Calculations on CoPd (No. 221) with r²SCAN+rVV10 (remark: doubtful) yield an average electron speed at the Fermi level of 3.950 10⁵ m/s.
With DFT (r2SCAN), we obtain for CaCuOS (No. 47) an average electron speed at the Fermi level of 6.597 10⁵ m/s.
With DFT (PBE), we obtain for GaAl2 (I4/mmm) an average electron speed at the Fermi level of 13.15 10⁵ m/s.
Calculations on NbP (No. 194) with DFT (r2SCAN) (remark: doubtful) yield an average electron speed at the Fermi level of 3.126 10⁵ m/s.